Calculated properties

When hydroxylated rutile SnO2(110), with 4.7 terminal OH and 4.7 bridging OH per nm², after replacing 4.7 OH per nm² by Cl (simulation cell with a 1.29 nm² cross-section parallel to the surface) is calculated with r2SCAN+rVV10 (remark: from a provisional projection; sensitive to the slab's thickness), the mean ICOHP per Cl–Sn bond, added Cl with 1 Sn neighbours is -5.15 eV and the mean BO(Cl–Sn) by ICOBI, added Cl bonded to 1 Sn is 0.68.